Simulation summary

MgYScPt<sub>2</sub> in F222
functional: r2SCAN meta-GGA
density of states N(E) averaged over approximately E<sub>F</sub> ± 0.4 eV: 0.632 states/eV per atom
Γ-point frequency of the computational cell's topmost phonon branch: 354.0 cm^-1

Hf<sub>3</sub>ZrMo<sub>6</sub>Cr<sub>2</sub> in R3m
functional: HSE06 hybrid DFT
density of states N(E) averaged over approximately E<sub>F</sub> ± 0.4 eV: 0.447 states/eV per atom

Gd<sub>3</sub>Ag<sub>2</sub>Al in P4/mmm
functional: DFT (PBEsol)
density of states N(E) averaged over approximately E<sub>F</sub> ± 0.4 eV: 1.468 states/eV per atom
spin polarisation near the Fermi level: -40.50 %
Γ-point frequency of the computational cell's topmost phonon branch: 242.1 cm^-1
largest atomic spin magnetic moment: 7.075 μB

Y<sub>3</sub>Zn in P4/mmm
functional: r²SCAN+SOC
density of states N(E) averaged over approximately E<sub>F</sub> ± 0.4 eV: 1.205 states/eV per atom

N<sub>2</sub>Te<sub>3</sub>O<sub>2</sub> in C2/c
functional: PBEsol+D3(BJ)
remark: doubtful
density of states N(E) averaged over approximately E<sub>F</sub> ± 0.4 eV: 0.208 states/eV per atom

Ta<sub>4</sub>Au in I4/m
functional: DFT-LDA
density of states N(E) averaged over approximately E<sub>F</sub> ± 0.4 eV: 0.884 states/eV per atom

ordered TaTe<sub>1.5</sub>Se<sub>0.5</sub> in P-3m1
functional: rVV10
density of states N(E) averaged over approximately E<sub>F</sub> ± 0.4 eV: 0.570 states/eV per atom
Voigt–Reuss–Hill shear modulus: 22.29 GPa
Hill-averaged Young's modulus: 55.41 GPa
second-order elastic constant C<sub>11</sub>: 101.2 GPa
second-order elastic constant C<sub>12</sub>: 20.21 GPa
second-order elastic constant C<sub>13</sub>: 16.44 GPa

MgLaScCd in Imm2
functional: SG4
density of states N(E) averaged over approximately E<sub>F</sub> ± 0.4 eV: 1.071 states/eV per atom

VWMo<sub>2</sub>Si<sub>8</sub> in P4/mmm
functional: MS0
density of states N(E) averaged over approximately E<sub>F</sub> ± 0.4 eV: 0.224 states/eV per atom

ordered Ta<sub>2.5</sub>Nb<sub>0.5</sub>Si in P-4m2
functional: AM05
density of states N(E) averaged over approximately E<sub>F</sub> ± 0.4 eV: 0.938 states/eV per atom

Sc<sub>3</sub>CoNiZn in I4/mmm
functional: HSE06 hybrid DFT
remark: doubtful: the cells may be in different spin or electronic states, so their differences needn't come from the stated change
density of states N(E) averaged over approximately E<sub>F</sub> ± 0.4 eV: 0.486 states/eV per atom
Γ-point frequency of the computational cell's topmost phonon branch: 273.6 cm^-1
alloy formation enthalpy from the P4/mmm parent compounds Sc<sub>3</sub>Co<sub>2</sub>Zn and Sc<sub>3</sub>Ni<sub>2</sub>Zn: 142.2 meV per atom

Ti<sub>4</sub>S<sub>3</sub>O<sub>3</sub> in C2
functional: AM05+U
remark: doubtful: the cells may be in different spin or electronic states, so their differences needn't come from the stated change
density of states N(E) averaged over approximately E<sub>F</sub> ± 0.4 eV: 0.295 states/eV per atom